Computed values

## Sb(0001) contact to WSSe monolayer (S side down)
r2SCAN+rVV10 results
work of separation without relaxation: 0.253 J/m²
out-of-plane spacing between the 2D layer and the electrode: 3.448 Å
work function Φ of the contact: 4.183 eV
vacuum level change (sheet-covered minus bare surface): -0.626 eV

## largely disordered Pb$_3$Ti in contact with a-ZrO$_2$
r2SCAN with HSE06 band edges results
remark: a learned potential made the glass; doubtful
Schottky barrier Φ$_p$: 4.06 eV